SOGGA predicts that a neutral missing gallium atom (v$_{\mathrm{Ga}}$) (site 4 of 4) in Ga$_2$AlP$_3$ (Cm, #8) (36-atom cell) (remark: doubtful: the moment doesn't fit the electron count, so bands are partly filled on this k-mesh) has a total spin moment m$_s$ of the cell of 1.332 Bohr magnetons and a maximum site-projected spin moment of 0.196 Bohr magnetons.